Ca2IrPtO6 (P-3m1) was studied in DFT (PBEsol), where its volume equals 13 Å³ per atom.